DFT results

* tetragonal Rb2PaI5F in I4mm, tetragonal: r2SCAN+rVV10 effective mass of electrons 7.60 m_0
* monoclinic Na2La(CO3)(PO4) in P2_1/m, monoclinic: r²SCAN effective mass of electrons 3.60 m_0
* Na2LiCuTe2 in Ibam: r²SCAN effective mass of electrons 0.20 m_0
* orthorhombic francium gold neptunium telluride (FrAuNpTe3) in Cmcm, orthorhombic: r2SCAN+rVV10 effective mass of electrons 4.70 m_0
* orthorhombic rubidium europium iodide (Rb2EuI4) in Pbam, orthorhombic: r2SCAN+rVV10 effective mass of electrons 0.53 m_0
* UGeSe4 in P2/m: r2SCAN+rVV10 effective mass of electrons 4.40 m_0
* triclinic NbS2BrCl in P-1, triclinic: r2SCAN+rVV10 effective mass of electrons 1.60 m_0
* Sr6N3HI2 in P-3m1: r2SCAN+rVV10 effective mass of electrons 0.76 m_0